{"formula": "O vacancy with added NH near the interface of amorphous HfO2 on amorphous In2O3", "case": "2.0 Å deep in a-HfO2, measured from interface 1", "xc": "HISS", "remark": "one site in one model; a metastable level in HSE06; the passivant doesn't stay bonded at the defect; includes a wider rearrangement of the stack; the same calculation in HSE06 missed its lab check", "(+4/+3) charge transition level above the VBM of amorphous In2O3 [eV]": 2.63, "(+3/+2) charge transition level above the VBM of amorphous In2O3 [eV]": 2.15, "(+2/+1) charge transition level above the VBM of amorphous In2O3 [eV]": 2.75}